Computed values

According to r2SCAN, the coincidence interface of NiAl(110) with Si-terminated 3C-SiC(111) (10:14 coincidence cell, rotation angle 10.9°, SiC strained by 1.4% and -0.6%) (remark: an idealized interface) has a r_min(Al–C) across the interface of 3.08 Å, a r_min(Al–Si) across the interface of 2.46 Å, a r_min(Ni–C) across the interface of 2.21 Å and a r_min(Ni–Si) across the interface of 2.33 Å.

According to r2SCAN, the coincidence interface of RuAl(110) with Si-terminated 3C-SiC(111) (13:20 coincidence cell, rotation angle 16.1°, SiC strained by 0.8% and -1.3%) (remark: an idealized interface) has a r_min(Al–C) across the interface of 3.01 Å, a r_min(Al–Si) across the interface of 2.57 Å, a r_min(Ru–C) across the interface of 2.39 Å and a r_min(Ru–Si) across the interface of 2.36 Å.